Computed values

According to DFT-r2SCAN, Sr3AlO4F (I4/mcm) (at 300 K) has a median mean free path (MFP) of heat-conducting phonons of 2.5 nm, a median group speed of heat-conducting phonon modes of 2.7 km/s and a median relaxation time of heat-carrying phonons of 1.3 ps.
At the DFT-r2SCAN level, CaTe3O8 (C2/c) (at 300 K) shows a median mean free path (MFP) of heat-conducting phonons of 32 nm, a median group speed of heat-conducting phonon modes of 2.6 km/s and a median relaxation time of heat-carrying phonons of 10 ps.
According to DFT-r2SCAN, Li4Ca2MgSi2N6 (C2/m) (at 300 K) has a median mean free path (MFP) of heat-conducting phonons of 22 nm, a median group speed of heat-conducting phonon modes of 5.2 km/s and a median relaxation time of heat-carrying phonons of 3.7 ps.
According to DFT-r2SCAN, CsSi(P2O7)F (P2_1) (at 600 K) has a median mean free path (MFP) of heat-conducting phonons of 1.5 nm, a median group speed of heat-conducting phonon modes of 2.0 km/s and a median relaxation time of heat-carrying phonons of 0.69 ps.
According to DFT-r2SCAN, ZnIr2Se4 (Fd-3m) (at 300 K) has a median mean free path (MFP) of heat-conducting phonons of 180 nm, a median group speed of heat-conducting phonon modes of 2.2 km/s and a median relaxation time of heat-carrying phonons of 73 ps.
According to DFT-r2SCAN, Na6CeO5 (I4mm) (at 300 K) has a median mean free path (MFP) of heat-conducting phonons of 13 nm, a median group speed of heat-conducting phonon modes of 2.9 km/s and a median relaxation time of heat-carrying phonons of 3.7 ps.
According to DFT-r2SCAN, SrIn2SnO6 (R-3) (at 600 K) has a median mean free path (MFP) of heat-conducting phonons of 25 nm, a median group speed of heat-conducting phonon modes of 3.2 km/s and a median relaxation time of heat-carrying phonons of 7.0 ps.
At the r2SCAN+rVV10 level, CsCd4As3 (P4/mmm) (at 300 K) shows a median mean free path (MFP) of heat-conducting phonons of 13 nm, a median group speed of heat-conducting phonon modes of 1.5 km/s and a median relaxation time of heat-carrying phonons of 10 ps.
According to DFT-r2SCAN, Ba2ZnSc(BO3)3 (P-1) (at 300 K) has a median mean free path (MFP) of heat-conducting phonons of 51 nm, a median group speed of heat-conducting phonon modes of 2.7 km/s and a median relaxation time of heat-carrying phonons of 13 ps.
According to DFT-r2SCAN, MoAl12 (Im-3) (at 600 K) has a median mean free path (MFP) of heat-conducting phonons of 8.0 nm, a median group speed of heat-conducting phonon modes of 3.7 km/s and a median relaxation time of heat-carrying phonons of 1.9 ps.
According to r2SCAN+U, lithium iron(III) phosphate (R-3) (at 600 K) has a median mean free path (MFP) of heat-conducting phonons of 13 nm, a median group speed of heat-conducting phonon modes of 3.7 km/s and a median relaxation time of heat-carrying phonons of 2.5 ps.
According to DFT-r2SCAN, Ca3Ta2O8 (C2/c) (at 300 K) has a median mean free path (MFP) of heat-conducting phonons of 15 nm, a median group speed of heat-conducting phonon modes of 2.7 km/s and a median relaxation time of heat-carrying phonons of 4.9 ps.
At the DFT-r2SCAN level, RaAl4S7 (Pmn2_1) (at 300 K) shows a median mean free path (MFP) of heat-conducting phonons of 4.3 nm, a median group speed of heat-conducting phonon modes of 1.7 km/s and a median relaxation time of heat-carrying phonons of 3.0 ps.
At the r2SCAN+U level, brownmillerite Ca2Cr2O5 (at 300 K) shows a median mean free path (MFP) of heat-conducting phonons of 15 nm, a median group speed of heat-conducting phonon modes of 3.4 km/s and a median relaxation time of heat-carrying phonons of 4.0 ps.
At the DFT-r2SCAN level, SbOF3 (P2_12_12_1) (at 300 K) shows a median mean free path (MFP) of heat-conducting phonons of 14 nm, a median group speed of heat-conducting phonon modes of 2.1 km/s and a median relaxation time of heat-carrying phonons of 6.7 ps.
At the r2SCAN+rVV10 level, CsHoZnSe3 (Cmcm) (at 600 K) shows a median mean free path (MFP) of heat-conducting phonons of 6.9 nm, a median group speed of heat-conducting phonon modes of 1.5 km/s and a median relaxation time of heat-carrying phonons of 4.8 ps.
At the r2SCAN+rVV10 level, CdCl2-type cadmium(II) bromide (at 300 K) shows a median mean free path (MFP) of heat-conducting phonons of 16 nm, a median group speed of heat-conducting phonon modes of 1.6 km/s and a median relaxation time of heat-carrying phonons of 8.8 ps.
According to r2SCAN+U, SrMn6O11 (Cmc2_1) (at 600 K) has a median mean free path (MFP) of heat-conducting phonons of 9.6 nm, a median group speed of heat-conducting phonon modes of 3.4 km/s and a median relaxation time of heat-carrying phonons of 2.7 ps.
According to DFT-r2SCAN, RhAsTe (P2_13) (at 600 K) has a median mean free path (MFP) of heat-conducting phonons of 42 nm, a median group speed of heat-conducting phonon modes of 2.7 km/s and a median relaxation time of heat-carrying phonons of 14 ps.
At the DFT-r2SCAN level, Cu2BeSnS4 (I-42m) (at 600 K) shows a median mean free path (MFP) of heat-conducting phonons of 58 nm, a median group speed of heat-conducting phonon modes of 2.7 km/s and a median relaxation time of heat-carrying phonons of 18 ps.
According to DFT-r2SCAN, KBS2O8 (P4/ncc) (at 600 K) has a median mean free path (MFP) of heat-conducting phonons of 3.1 nm, a median group speed of heat-conducting phonon modes of 2.6 km/s and a median relaxation time of heat-carrying phonons of 1.2 ps.
According to DFT-r2SCAN, ScNbPd2Sn2 (Pmn2_1) (at 300 K) has a median mean free path (MFP) of heat-conducting phonons of 93 nm, a median group speed of heat-conducting phonon modes of 2.5 km/s and a median relaxation time of heat-carrying phonons of 30 ps.
At the DFT-r2SCAN level, ZnPtTeO6 (P-31c) (at 600 K) shows a median mean free path (MFP) of heat-conducting phonons of 18 nm, a median group speed of heat-conducting phonon modes of 2.9 km/s and a median relaxation time of heat-carrying phonons of 6.3 ps.
At the DFT-r2SCAN level, Ba3YPtRuO9 (C2/m) (at 600 K) shows a median mean free path (MFP) of heat-conducting phonons of 5.9 nm, a median group speed of heat-conducting phonon modes of 2.4 km/s and a median relaxation time of heat-carrying phonons of 2.7 ps.
At the DFT-r2SCAN level, calcite-type gallium orthoborate (R-3c) (at 300 K) shows a median mean free path (MFP) of heat-conducting phonons of 39 nm, a median group speed of heat-conducting phonon modes of 4.4 km/s and a median relaxation time of heat-carrying phonons of 8.4 ps.
According to DFT-r2SCAN, Cu2ZnO4 (I4_1/a) (at 300 K) has a median mean free path (MFP) of heat-conducting phonons of 52 nm, a median group speed of heat-conducting phonon modes of 3.0 km/s and a median relaxation time of heat-carrying phonons of 13 ps.
At the r2SCAN+rVV10 level, Cs2KBP2 (C2/m) (at 300 K) shows a median mean free path (MFP) of heat-conducting phonons of 9.7 nm, a median group speed of heat-conducting phonon modes of 1.4 km/s and a median relaxation time of heat-carrying phonons of 6.4 ps.
According to r2SCAN+U, CoMnSeO6 (C2/c) (at 600 K) has a median mean free path (MFP) of heat-conducting phonons of 19 nm, a median group speed of heat-conducting phonon modes of 4.1 km/s and a median relaxation time of heat-carrying phonons of 4.1 ps.
According to r2SCAN+U, SrMnSeO6 (P312) (at 300 K) has a median mean free path (MFP) of heat-conducting phonons of 30 nm, a median group speed of heat-conducting phonon modes of 3.1 km/s and a median relaxation time of heat-carrying phonons of 11 ps.
According to DFT-r2SCAN, Ag2MgF8 (P2_1/c) (at 300 K) has a median mean free path (MFP) of heat-conducting phonons of 12 nm, a median group speed of heat-conducting phonon modes of 1.9 km/s and a median relaxation time of heat-carrying phonons of 6.2 ps.
At the r2SCAN+U level, CaNiF6 (R-3) (at 300 K) shows a median mean free path (MFP) of heat-conducting phonons of 6.3 nm, a median group speed of heat-conducting phonon modes of 2.8 km/s and a median relaxation time of heat-carrying phonons of 2.1 ps.
At the DFT-r2SCAN level, TiCu2 (Cmcm) (at 300 K) shows a median mean free path (MFP) of heat-conducting phonons of 11 nm, a median group speed of heat-conducting phonon modes of 2.4 km/s and a median relaxation time of heat-carrying phonons of 4.6 ps.